First-principles data

crystal & case & functional & remark & result \\
\hline
Sb-substituted Si dangling bond back-bonded to two C and one N near the interface between nitrided SiO$_2$ and 4H-SiC(11-20) & 0.7 Å from interface 2, 4H-SiC side & r2SCAN meta-GGA & one site in one model; not checked against measurements & passivation reaction energy (negative if exothermic) exchanging atoms with rhombohedral Sb and Si (Fermi level at mid-gap of 4H-SiC) 0.37 eV \\
a Si dangling bond (backed by three N) with Sb in place of the Si near the interface of Si3N4 on the polar faces of GaN & 1.0 Å into the amorphous Si3N4 from interface 2, the N face, (000-1), of GaN against Si3N4 & r2SCAN meta-GGA & one site in one model; not checked against measurements & passivation reaction energy (negative if exothermic) exchanging atoms with rhombohedral Sb and Si (Fermi level at mid-gap of GaN) 2.13 eV \\